an N vacancy with added 2 H near the interface of pseudomorphic Al0.25Ga0.75N on GaN(0001) (1.6 Å into the GaN from interface 1, the Ga face, (0001), of GaN against Al0.25Ga0.75N) was studied in r2SCAN (remark: one site in one model; not checked against measurements), where its binding energy (positive if bound) relative to 2 separate atoms of interstitial H 5.3 Å into the GaN (Fermi level at mid-gap of GaN) equals 1.91 eV and its binding energy (positive if bound) relative to 2 separate atoms of interstitial H 5.3 Å into the GaN (Fermi level at the CBM of GaN) equals 3.85 eV.